Calculated properties

O_i near the a-Al2O3/a-InGa3Zn2O8 interface, within amorphous Al2O3, 2.9 Å off interface 2, attached to 4 Al in charge state q = +2, to 3 Al in charge state q = -2
functional: HISS
remark: one site in one model; the same calculation in HSE06 missed its lab check
thermodynamic charge-state transition energy (0/-2) measured from the valence band top of amorphous InGa3Zn2O8: 2.51 eV